compound & symmetry & method & result \\
\hline
orthorhombic TaI$_{2}$Br$_{2}$ & Immm & r²SCAN+rVV10 & 5d orbital population per Ta atom (occupied states) 3.7; 5p orbital population per I atom (occupied states) 5.1; occupied I 5p band center relative to the valence band maximum -2.48 eV; 4p orbital population per Br atom (occupied states) 5.3; occupied Br 4p band center relative to the valence band maximum -2.61 eV \\
triclinic Cs$_{2}$Cu$_{2}$P$_{6}$O$_{18}$·8H$_{2}$O & P-1 & r²SCAN+U & 3p orbital population per P atom (occupied states) 1.2; occupied P 3p band center relative to the valence band maximum -5.76 eV; 2p orbital population per O atom (occupied states) 5.0; occupied O 2p band center relative to the valence band maximum -3.28 eV \\
orthorhombic Ir$_{2}$MoGe$_{3}$ & Pmc2$_{1}$ & r2SCAN & 4d orbital population per Mo atom (occupied states) 5.5; molybdenum 4d band centre (filled states only, Fermi level at zero) -2.27 eV; 5d orbital population per Ir atom (occupied states) 8.1; iridium 5d band centre (filled states only, Fermi level at zero) -2.93 eV; 4s orbital population per Ge atom (occupied states) 1.4; germanium 4s band centre (filled states only, Fermi level at zero) -9.13 eV \\
tetragonal Ga$_{3}$Zn$_{4}$AuCa$_{2}$ & P-4m2 & r2SCAN & 4p orbital population per Ga atom (occupied states) 3.3; gallium 4p band centre (filled states only, Fermi level at zero) -2.54 eV \\
monoclinic AgGeTeO$_{6}$ & C2/c & r2SCAN & 5s orbital population per Te atom (occupied states) 0.7; occupied Te 5s band center relative to the valence band maximum -10.15 eV; 5p orbital population per Te atom (occupied states) 1.3; occupied Te 5p band center relative to the valence band maximum -5.84 eV; 2p orbital population per O atom (occupied states) 5.0; occupied O 2p band center relative to the valence band maximum -3.15 eV \\
tetragonal Mo$_{5}$Ta$_{4}$Hf & P4/mmm & r2SCAN & 5d orbital population per Hf atom (occupied states) 3.0; hafnium 5d band centre (filled states only, Fermi level at zero) -1.67 eV; 5d orbital population per Ta atom (occupied states) 3.9; tantalum 5d band centre (filled states only, Fermi level at zero) -2.03 eV; 4d orbital population per Mo atom (occupied states) 5.3; molybdenum 4d band centre (filled states only, Fermi level at zero) -1.87 eV \\
Ta2Mo2C3 & C2/m & r2SCAN & 5d orbital population per Ta atom (occupied states) 3.7; 4d orbital population per Mo atom (occupied states) 5.1; molybdenum 4d band centre (filled states only, Fermi level at zero) -3.70 eV; 2p orbital population per C atom (occupied states) 3.3; carbon 2p band centre (filled states only, Fermi level at zero) -5.43 eV \\
Rb2Pb2S3 & C2/c & r²SCAN+rVV10 & 4p orbital population per Rb atom (occupied states) 6.0; occupied Rb 4p band center relative to the valence band maximum -10.65 eV; 6s orbital population per Pb atom (occupied states) 1.8; occupied Pb 6s band center relative to the valence band maximum -6.98 eV; 6p orbital population per Pb atom (occupied states) 1.8; 3p orbital population per S atom (occupied states) 4.9 \\
monoclinic AcH(CN$_{2}$) & P2$_{1}$/m & r2SCAN & 2p orbital population per N atom (occupied states) 3.8; occupied N 2p band center relative to the valence band maximum -3.11 eV; 1s orbital population per H atom (occupied states) 1.1; occupied H 1s band center relative to the valence band maximum -0.98 eV \\
orthorhombic In$_{3}$Pd$_{5}$Sr$_{2}$ & Ibam & r2SCAN & 4d orbital population per Pd atom (occupied states) 9.5; palladium 4d band centre (filled states only, Fermi level at zero) -2.81 eV; 5s orbital population per In atom (occupied states) 1.3; indium 5s band centre (filled states only, Fermi level at zero) -5.77 eV; 5p orbital population per In atom (occupied states) 2.2; indium 5p band centre (filled states only, Fermi level at zero) -2.61 eV \\
hexagonal PtGdP & P-6m2 & r2SCAN & 3p orbital population per P atom (occupied states) 3.8; phosphorus 3p band centre (filled states only, Fermi level at zero) -4.04 eV \\
rhombohedral UIn$_{3}$Y$_{3}$Se$_{8}$ & R-3m & r²SCAN+rVV10 & 4d orbital population per Y atom (occupied states) 1.8; 5s orbital population per In atom (occupied states) 1.9; occupied In 5s band center relative to the valence band maximum -3.43 eV; 5p orbital population per In atom (occupied states) 0.9; 6d orbital population per U atom (occupied states) 2.4; 5f orbital population per U atom (occupied states) 2.9 \\